Computed values

| Formula | Symmetry | Case | Method | Remark | Result |
|---|---|---|---|---|---|
| H/Si(100)-(2×1) with one H at each end of every dimer | - | reaction Si-H* + Si2H6 → Si-SiH3* + SiH4 (ligand exchange on a hydrogen-ended surface), cell area 1.18 nm² | rev-vdW-DF2//r2SCAN+rVV10 | not checked against measurements | forward barrier from the adsorbed state 2.12 eV; barrier height measured from the separated reactants 1.72 eV; reverse barrier from the adsorbed products 2.23 eV; effective barrier with desorption included (largest climb from any state to a later one along the reaction path) 2.12 eV |
| gas-phase dissociation InH2Ph⁻ → InHPh + H⁻ | - | - | ωB97M-V//ωB97X-D3(BJ) | not checked against measurements | energy change on dissociation at 0 K 2.96 eV |
| gas-phase reaction VEtCl3 → VCl3 + Et | - | - | a collision-limit estimate on ωB97M(2)//PBE0-D3(BJ) | not checked against measurements | upper-bound log10 k(p→∞) at 200 °C, with k in s⁻¹ -1.1; upper-bound log10 k(p→∞) at 300 °C, with k in s⁻¹ 2.5; upper-bound log10 k(p→∞) at 400 °C, with k in s⁻¹ 4.9 |
| peroxy linkage formed by self-trapped holes (charge state +2) in an amorphous oxide of Ga and Zn in the atomic ratio 1:1 | - | on atoms within a few angstroms of one oxygen site at the valence band top, originally bonded to zinc atoms at 1.84, 1.85 and 1.94 Å | DD-PBE0 | a learned potential made the glass; not checked against measurements, and a related check on crystals missed; one site in one model | charge-state transition level (+2/0) under the CBM 2.99 eV; charge-state transition level (+2/0) referenced to the VBM 1.20 eV |
| NO adsorbed on Al-terminated θ-CuAl2(001) | - | - | optB88-vdW//rev-vdW-DF2 | the same calculation in rev-vdW-DF2 missed its lab check; some starts fell apart, so it may be short-lived | E_ads (negative if bound) -3.49 eV; formation energy relative to NH3(g), H2O(g) and H2(g) 0.61 eV |
| CuAl | C2/m, monoclinic | Ni_Cu, Cu site, Wyckoff position 4i, nearest neighbor Al at 2.49 Å, β = 125° | RPBE | not checked against measurements | relative formation energy of Ni (most stable site = 0) under extreme Cu-rich conditions, at which a native defect forms at no energy cost 0.05 eV; relative formation energy of Ni (most stable site = 0) under extreme Al-rich conditions, at which a native defect forms at no energy cost 0.05 eV; defect formation energy relative to the lowest-energy Ni site, with chemical potentials halfway between their extremes 0.05 eV |
| isolated neutral Be–In atom pair | - | lowest-energy state found, classical scattering from the repulsive branch, as a function of c.m. collision energy | scalar-relativistic LDA | not checked against measurements | σMT(E = 100 eV) 2.39 Å²; σMT(E = 300 eV) 1.32 Å²; σMT(E = 1000 eV) 0.576 Å²; σMT(E = 3000 eV) 0.240 Å² |
| random zinc-blende Ga0.5Al0.5As alloy | - | - | r2SCAN | - | a-axis lattice constant 5.675 angstrom; average Al-As nearest-neighbor distance 2.457 angstrom; average As-Ga nearest-neighbor distance 2.458 angstrom |
| amorphous multicomponent oxide with In, Ga and Zn cations in a mole ratio of 2:3:1 | - | Ga atom (bonded to 5 O; 2.51 Å from the defect) at an O vacancy holding two H (charge +2; as one H on metal and a hydroxyl; the missing O was bonded to 1 In and 2 Ga; nearest metals Ga at 2.0 Å, In at 2.0 Å, Ga at 2.5 Å, Zn at 3.5 Å and Ga at 3.5 Å) | r2SCAN | such values missed their lab check; a learned potential made the glass | gallium-71 quadrupolar coupling C_Q -10.2 MHz; quadrupole asymmetry parameter η 0.74 |
| the gas-phase dissociative ionization e⁻ + CoMe(CO) → CoMe + CO⁺ + 2 e⁻ | - | - | B2GP-PLYP-D3(BJ)//ωB97X-D3(BJ) | not checked against measurements; the double hybrid and the other functionals disagree; spin-contaminated; an electronic state is unsure | thermodynamic threshold (T = 0 K) 16.29 eV |
| reaction Ni(dmap)2* + H* → Ni(dmap)* + Hdmap* on Si-terminated NiSi2(111) | - | Hdmap: 1-dimethylamino-2-propanol, dmap: 1-dimethylamino-2-propoxide | RPBE//rev-vdW-DF2 | this method puts whole depositions too far uphill | ΔE of reaction with adsorbates at infinite separation -2.22 eV |
| H-covered In0.5Ga0.5P(001)-2×2 | - | band of the P-H stretch of PH bonded to Ga, In and P (one mode per cell) at the reacting site before the step PH3(g) + H* → PH2* + H2(g) (at a surface P atom; with one H on each dimer), 1.3 nm² surface cell | rev-vdW-DF2 | not checked against measurements | absolute IR intensity A per cell (E-field perpendicular to the surface) 2.0 km/mol |
| a-Si3N4 with coverages of 4.3 nm⁻² for F and 4.3 nm⁻² for NH | - | etch step (*N)SiF3 + COF2(g) → *N(COF) + SiF4(g) (COF2 breaking the last Si-N back bond; once the site has reacted with 2 HF), four-coordinate Si site, Si-F = 1.57/1.58/1.58 Å and Si-N = 1.67 Å in the initial state, 1.67 Å bond dissociates, 1.16 nm² periodic cell | transition-state theory on r2SCAN+rVV10 | this method missed its lab check on barriers; its edge-sharing tetrahedra may be unusually reactive; one patch of a glass that a learned potential made; one site of one small amorphous model; the surface is metastable, as it has a lower form | base-10 logarithm of the reaction rate in s⁻¹ per unoccupied site, starting from the gaseous reactant at 1 Torr and 25 °C -26.8; base-10 logarithm of the reaction rate in s⁻¹ per unoccupied site, starting from the gaseous reactant at 1 Torr and 250 °C -15.3; base-10 logarithm of the reaction rate in s⁻¹ per unoccupied site, starting from the gaseous reactant at 1 Torr and 600 °C -9.0; log₁₀[k(25 °C)/s⁻¹] for reaction from the adsorbed complex -23.5; log₁₀[k(250 °C)/s⁻¹] for reaction from the adsorbed complex -9.2; log₁₀[k(600 °C)/s⁻¹] for reaction from the adsorbed complex -1.6 |
| glassy HfO2 | - | reaction Hf-O + H2 → Hf-H + H-O of one molecule with one Hf-O bond, one bond chosen for product stability, 1.91 Å long, coordination 6 O at the attacked Hf and 2 Hf at the leaving O, angle at that O 140° | transition-state theory on r2SCAN+rVV10 | not checked against measurements; a learned potential made the glass; other bonds change too; the search is unsure in glasses with a metal; the attacked bond doesn't fully break; no tunnelling or back reaction | log₁₀ of the pseudo-first-order rate constant per bond in s⁻¹, in equilibrium with gas at 1 bar and 400 °C -6.9; log₁₀ of the pseudo-first-order rate constant per bond in s⁻¹, in equilibrium with gas at 1 bar and 900 °C -1.3 |
| beta-PdZn | P4/mmm, tetragonal | geometry optimized at the r²SCAN level | HSE06 + Boltzmann transport with a constant mean free path | not checked against measurements | transverse orbital magnetoresistance Δρ/ρ at Bλ = 100 T nm (averaged over three axes) 0.71 %; transverse orbital magnetoresistance Δρ/ρ at Bλ = 1000 T nm (averaged over three axes) 19 %; three-axis-averaged longitudinal orbital magnetoresistance at Bλ = 100 T·nm 0.12 %; three-axis-averaged longitudinal orbital magnetoresistance at Bλ = 1000 T·nm 2.7 % |
| the gas-phase dissociative electron attachment e⁻ + InHBr → InH + Br⁻ | - | - | PBE0-D3(BJ)//ωB97X-D3(BJ) | not checked against measurements | thermodynamic threshold (T = 0 K) -0.96 eV |
| Ge(OH)3–OGe(OH)3 + H3O⁺(aq) (Ge–O acid hydrolysis, GeO2 cluster model) | - | extra explicit waters: 3, etchant: 1 M, mechanism: associative | LC-ωPBE-D3(BJ)/SMD//B3LYP-D4 | this method missed its lab check; probably too high, as the hydronium must stay beside the bond | ΔG of the reactant complex vs. separated reactants (25 °C) 32.6 kJ mol⁻¹; relative Gibbs energy of intermediate 1 (adduct, 25 °C, separated reactants = 0) 56.7 kJ mol⁻¹; Gibbs free energy change from the separated reactants to the second intermediate, an adduct, at 25 °C 55.4 kJ mol⁻¹; Gibbs free energy of TS3 (H transfer) relative to the separated reactants at 25 °C 58.8 kJ mol⁻¹; relative Gibbs energy of intermediate 3 (adduct, 25 °C, separated reactants = 0) 57.4 kJ mol⁻¹; Gibbs free energy of the fourth transition state (Ge-O bond cleavage) relative to the separated reactants at 25 °C 56.1 kJ mol⁻¹ |
| YPtAl | Pnma, orthorhombic | r²SCAN geometry, b < a < c setting | PBEsol | - | average Fermi velocity 4.66 ×10⁵ m/s |
| NiBi3 | Pnma, orthorhombic | r²SCAN geometry, b < a < c setting | r2SCAN with spin–orbit coupling | without dispersion, so weakly bound layers or chains may lie too far apart | a-axis ρ₀λ figure of merit in the constant-mean-free-path approximation 66.5 ×10⁻¹⁶ Ω m²; ρ₀λ product along b (constant mean free path approximation) 14.9 ×10⁻¹⁶ Ω m²; ρλ along the c axis at constant λ 51.7 ×10⁻¹⁶ Ω m²; ρ×λ figure of merit (constant mean free path, from the isotropic average of the conductivity tensor) 29.5 ×10⁻¹⁶ Ω m² |
| adsorbate-free Ru(0001) | - | Cl atom (in BCl2; bonded to B, and to Ru of the surface; one of 2 alike) of reacted BCl3 (split into BCl2 (on Ru) and Cl (on Ru)), coverage 0.99 × 10¹⁴ cm⁻² | PBEsol ΔSCF on r2SCAN+rVV10 geometries | its lab check passed, but had no case like this; other products may be lower | Cl 2p3/2 core-level binding energy relative to EF (calibrated against one experimental peak) 199.16 eV |
| gas-phase reaction SiH2I2 → SiH2I + I | - | - | r2SCAN-D4//PBE0-D3(BJ) | not checked against measurements | heat of reaction, ΔH, at 298 K 284.9 kJ mol⁻¹ |
| α-quartz silicon dioxide | P3_221, trigonal | Pb_Si, charge +1, spin 1/2, about C1 symmetry, nucleus: Si with 4 O at 1.60 to 1.64 Å, 3.79 Å from the atom with the most spin | PBEsol on HSE06 geometries | HSE06, which gave the structure, may spread the hole too far | atomic spin population (Voronoi partitioning) -0.001 electrons |
| O3 adsorbed on bare Ti-terminated TiN(111) | - | coverage 1.08 per nm², reacted: split into 3 × O (on Ti), 2 O-O bonds opened | vdW-DF2 | the same calculation in r2SCAN+rVV10 missed its lab check | reaction energy for chemisorption from the gas, with reaction at the surface (negative = exothermic) -18.82 eV |
| zinc-blende GeSi | - | Fe_Ge, ordered cell, defect charge -1, 1 unpaired spin | r2SCAN | rough, as its electronic state depends on the k-points | Fe-Si bond length (3 nearest Si atoms) 2.24 angstrom; Fe–Si bond-stretching force constant (3 nearest Si neighbours) 8.2 eV/Å²; 4th shortest Fe–Si interatomic distance 2.27 angstrom; Fe–Si stretching force constant for the 4th nearest Si atom 8.3 eV/Å² |
| bare Pt(111) | - | bis(tert-butylimido)bis(dimethylamido)molybdenum adsorbed, 1.07 nm² cell | r2SCAN+rVV10 | its electronic state is in doubt | adsorption-induced dipole moment per cell, positive if its positive end points away from the surface 1.41 e Å; ΔΦ_ads -2.39 eV; zero-point energy correction to the adsorption energy 0.10 eV; entropy change on adsorption (harmonic approximation, 250 °C, 1 bar) -315 J/(mol K) |
| gaseous SiCl4 | - | name: silicon tetrachloride | r2SCAN-D4//ωB97X-D3(BJ) | - | adiabatic ionisation potential (AIP) 11.12 eV |
| elementary step CH3NH* + * → CH2NH* + H* on Mo(321) | - | - | harmonic transition-state theory on optB88-vdW//rev-vdW-DF2 | the same calculation in rev-vdW-DF2 missed its lab check on barriers | log10(k1/s⁻¹), forward step, T = 200 °C 7.7; log10(k1/s⁻¹), forward step, T = 300 °C 8.5; log10(k1/s⁻¹), forward step, T = 400 °C 9.1; log10 of the backward rate constant in site⁻¹ s⁻¹ at 300 °C and unit coverages 6.6 |
| gaseous Cu(OMe)2⁻ | - | singlet, anion of: dimethoxocopper | ωB97X-D3(BJ) | - | Cu(center)–O(ligand) distance 1.843 angstrom; θ(O–Cu–O) 176 degrees |
| amorphous InGaZnO4 of low density (4.75 g/cm³) | - | O atom (bonded to 2 In and 2 Zn; 2.89 Å from the defect) at an O vacancy (charge 0; the missing O was bonded to 2 In, 1 Ga and 1 Zn; nearest metals Zn at 1.8 Å, Ga at 1.9 Å, In at 2.6 Å, In at 2.6 Å and Ga at 3.3 Å) | r2SCAN | not checked against measurements; a learned potential made the glass; with the core hole its sign may differ | initial-state O 1s binding energy relative to the average for oxygen in the defect-free film -0.35 eV; O 1s binding energy shift in the initial-state approximation, relative to the same atom without the defect 0.16 eV |
| gaseous Te(OH) | - | name: hydroxotellurium | ωB97M-V//ωB97X-D3(BJ) | not checked against measurements | IP_vert 8.70 eV; adiabatic ionisation potential (AIP) 8.61 eV; E(neutral) − E(anion) with both at the neutral equilibrium geometry 1.63 eV; adiabatic electron affinity 1.77 eV; anion VDE 1.84 eV |
| added chlorine atom in amorphous Ti42Si8N50 | - | average over simulation cells, lowest-energy site half occupied, in equilibrium with Cl2 treated as an ideal gas | r2SCAN | not checked against measurements; a most stable site has a host atom moved to another place, and a lower one may have been missed; the glass itself settled at a site, which makes this unsure; a site's energy may be too low, if the glass itself settled; a learned potential made the glass | lg(p_gas/bar) at 25 °C -49.9; lg(p_gas/bar) at 100 °C -38.0; lg(p_gas/bar) at 400 °C -17.1 |
| polar o-phase (Pca21) Hf0.5Zr0.5O2 (111) film with 5 layers of metal ions and vacuum on both sides | - | [001] polar axis, layer-by-layer Hf/Zr ordering, biaxial strain ε = +3%, adsorbate-free | r2SCAN on r2SCAN+rVV10 geometries | not checked against measurements; includes the effect of the field from its faces' net charge | surface excess energy per unit area, averaged over both sides and referenced to the equally strained crystal 1.444 J/m2; relative energy (unstrained monoclinic P21/c bulk taken as zero) 538.6 meV per cation |